TaMoRuCo₅ (space group Pmm2, #25) by r2SCAN meta-GGA → formation energy 0.0 eV/atom